First-principles data

Within DFT-r2SCAN, monoclinic BiCuO<sub>3</sub> in P2<sub>1</sub>/c is found to have a r²SCAN energy gap without spin-orbit interaction of 0.67 eV. tetragonal Tl<sub>5</sub>AuCl<sub>4</sub> in I4/m was studied in DFT-r2SCAN, where its r²SCAN energy gap without spin-orbit interaction equals 0.87 eV. monoclinic Tl<sub>5</sub>AtCl<sub>4</sub> in C2/m was studied in DFT-r2SCAN, where its r²SCAN energy gap without spin-orbit interaction equals 2.39 eV. BaCa3Br8 in R-3m was studied in DFT-r2SCAN, where its r²SCAN energy gap without spin-orbit interaction equals 4.79 eV.